Computed values

| compound | space group | functional | result | experiment |
|---|---|---|---|---|
| Sb2S3 | R-3c | DFT (r2SCAN) | formation energy -0.2 eV per atom | Sb2S3 (amorphous): formation enthalpy = -35.2 kcal/mol (298 K, orange form) |
| MnNi3S4 | P-43m | DFT-PBEsol | Poisson's ratio (Hill average) 0.312; longitudinal speed of sound in a polycrystal 5.084 km/s; transverse speed of sound in a polycrystal 2.659 km/s; elastic Debye temperature 349.5 K | - |